We ran PBEsol on HSE06 geometries on Ga on Si's site next to Ga on Si's site in alpha-quartz SiO2 (P3221) (charge -1, spin 1/2, about C1 symmetry, nucleus: Si with 4 O at 1.59 to 1.62 Å, 3.4 Å from the atom with the most spin) and found that its Voronoi spin population of the atom is 0.000 electrons. We ran PBE0-D3(BJ) on r²SCAN+rVV10 geometries on one triplet O2 molecule in ZrSiO4 in the amorphous state (at one cell's bottleneck, in a ring of 2 Zr, 4 Si and 6 O atoms, centred 1.7 Å from the nearest atom of the undisturbed glass, closest contact O to O 2.41 Å) (remark: not checked against measurements; a learned potential made the glass; the search can miss sites where the gas takes an electron or reacts) and found that its permeation activation energy E_P (maximum along the most favorable pathway through the glass, measured from the free gas) is 2.24 eV and its migration barrier from the lowest-energy site to the highest saddle point on the most favorable path through the glass is 2.40 eV.